Calculated properties

Task: estimate the LAK on r²SCAN geometries result for a Ga atom (bonded to 5 O; 3.61 Å from the defect) at an O vacancy (charge +2; the missing O was bonded to 1 Ga and 2 Zn; nearest metals Zn at 2.2 Å, Zn at 2.4 Å, Ga at 2.5 Å, Ga at 2.7 Å and Ga at 2.7 Å) in amorphous InGaZnO4 (cooled at 270 K/ps) (remark: such values missed their lab check; a learned potential made the glass; includes a lasting rearrangement of the glass).
Answer: ⁷¹Ga QCC (C_Q) 22.1 MHz

Task: estimate the transition-state theory with Eckart tunneling on ωB97M-V//ωB97X-D3(BJ) result for the gas-phase abstraction reaction of O atoms with SiH(CH₃)₃ to give SiH(CH₂)(CH₃)₂ and OH.
Answer: log10 per-collision reaction probability (HPL, 100 °C) -4.7, log10 per-collision reaction probability (HPL, 200 °C) -4.3, log10 per-collision reaction probability (HPL, 300 °C) -4.0 and log10 per-collision reaction probability (HPL, 400 °C) -3.8